First-principles data

At the ωB97M-V//PBE0-D3(BJ) level, the gas-phase reaction TiF3 → TiF2 + F shows a molar reaction enthalpy at 298 K of 609.6 kJ/mol.

At the CCSD(T)//ωB97X-D3(BJ) level, the vapor-phase ligand metathesis of SiH₂Cl₂ with SiH₃N(CH₃)₂ giving SiHCl₂N(CH₃)₂ and SiH₄ (remark: not checked against measurements) shows a ΔH of reaction at 298 K of -33.4 kJ/mol.

According to r²SCAN-D4//PBE0-D3(BJ), the gas-phase reaction AlH(CH3)Cl → AlHCl + CH3 (remark: not checked against measurements) has a molar reaction enthalpy at 298 K of 320.4 kJ/mol.

According to ωB97M-V//PBE0-D3(BJ), the gas-phase reaction Al(C2H5)2(CH3O) → Al(C2H5)(CH3O) + C2H5 (remark: not checked against measurements) has a molar reaction enthalpy at 298 K of 327.1 kJ/mol.

According to ωB97M-V//PBE0-D3(BJ), the gas-phase reaction Ti(vinyl)Cl3 → TiHCl3 + C2H2 (remark: not checked against measurements) has an enthalpy change of the reaction at 298 K of 186.4 kJ/mol, a Gibbs energy change on reaction at 298 K and 1 bar of 147 kJ/mol, a Gibbs energy change on reaction at 500 K and 1 bar of 118 kJ/mol and a Gibbs energy change on reaction at 700 K and 1 bar of 89 kJ/mol.

At the r²SCAN-D4//ωB97X-D3(BJ) level, the O-atom transfer MoO₂F₂(g) + CO(g) → MoOF₂(g) + CO₂(g) (remark: the same calculation in ωB97M-V missed its lab check on transition metals' reaction enthalpies) shows a ΔH of reaction at 298 K of 82.0 kJ/mol.

At the r²SCAN-D4//ωB97X-D3(BJ) level, the gas-phase abstraction Ir(MeCp)(chd) + NH2 → Ir(cyclo[CH2CHCHCHCHCH])(MeCp) + NH3 (chd: 1,3-cyclohexadiene) (remark: the same calculation in ωB97M-V missed its lab check on transition metals' reaction enthalpies) shows a ΔH of reaction at 298 K of -77.7 kJ/mol.

According to r²SCAN+rVV10//PBE0-D3(BJ), the gas-phase reaction NbF4 → NbF3 + F (remark: not checked against measurements; a ground state's spin is unsure) has a molar reaction enthalpy at 298 K of 570.7 kJ/mol.